Calculated properties

crystal; case; method; remark; Bader effective charge of tungsten in the ground state [e]; Bader atomic charge q(W) in the core-hole final state, hole charge counted [e]; initial-state W 4f7/2 CLS range over like atoms (max − min) [eV]
clean W(110) surface; "surface W atom (bonded to 10 W, and to O and C of the adsorbate; level with the adsorbate-free surface's top heavy atom; one of 3 alike) beside the adsorbed product of the step Mo(CO)6 → Mo(CO)5* + CO*, coverage = 0.88/nm2"; r2SCAN on r2SCAN+rVV10 geometries; the product may have lower forms; 0.40; -0.17; 0.16